[PBE+D3(BJ)] PtTe [R-3m], uniaxially strained by +3% along [1-100], zero transverse strain: near-Fermi-level density of states (DOS, window half-width ≈ 0.2 eV) = 0.480 states/eV per atom, average Fermi velocity = 7.967 10⁵ m/s, strain energy = 8.795 meV per atom, tension-positive uniaxial stress = 4.149 GPa
[LDA] MoN [P63/mmc]: near-Fermi-level density of states (DOS, window half-width ≈ 0.2 eV) = 0.373 states/eV per atom
[PBE] YAg3Si2 [P6/mmm]: near-Fermi-level density of states (DOS, window half-width ≈ 0.2 eV) = 0.404 states/eV per atom
[PBE] MoCrNi2 [P4/mmm], -2.4% biaxial strain in the (001) plane (remark: doubtful: the k-mesh, or the interpolation on it, may be too coarse): near-Fermi-level density of states (DOS, window half-width ≈ 0.2 eV) = 1.164 states/eV per atom
[PBE] Mn6IrNi [P-6m2], on the lattice of Mn6IrPt: near-Fermi-level density of states (DOS, window half-width ≈ 0.2 eV) = 0.855 states/eV per atom
[PBEsol] HfTiN2 [P4/mmm]: near-Fermi-level density of states (DOS, window half-width ≈ 0.2 eV) = 0.400 states/eV per atom, average Fermi velocity = 7.478 10⁵ m/s, arithmetic mean of the Voigt and Reuss shear moduli = 186.5 GPa, polycrystalline Young's modulus (Hill) = 460.8 GPa, C11 = 527.4 GPa, C12 = 220.2 GPa
[r2SCAN] WVS4 [P-6m2]: near-Fermi-level density of states (DOS, window half-width ≈ 0.2 eV) = 0.141 states/eV per atom, spin polarization around the Fermi energy = -58.13 %, highest spin magnetic moment among all atomic sites = 0.850 μB
[PBE] WSb2 [Pnnm]: near-Fermi-level density of states (DOS, window half-width ≈ 0.2 eV) = 0.786 states/eV per atom